Calculated properties

With DFT-HSE06, we obtain for V$_5$NiSi$_2$ (space group No. 115) a calculated bandgap energy of 0.00 eV.
With HSE06+D3, we obtain for C$_6$H$_4$N$_2$O (space group No. 14) (at 1 GPa) (remark: doubtful) a m$_e$* of 4.31 m₀.